crystal, case, functional, remark, distance from Si to its nearest bonded H neighbour [Å], longest Si-H bond distance [Å], r(Si-N) [Å], height above the topmost non-hydrogen atom of the adsorbate-free surface [Å]
clean (100) surface of silicon with p(2×2) ordering of buckled dimers, "Si atom (bonded to 3 H and N) of intact adsorbed SiH3(NEt2), coverage 0.85 × 10¹⁴ cm⁻²", r2SCAN+rVV10, "at best metastable, as a reacted form is lower", 1.47, 1.48, 1.88, 1.3
clean Si-Co-Si trilayer-terminated CoSi₂(111), "Si atom (bonded to 3 H and N) of intact adsorbed SiH3(NEt2), coverage 0.91 × 10¹⁴ cm⁻²", r2SCAN+rVV10, "at best metastable, as a reacted form is lower", 1.47, 1.48, 1.82, 2.9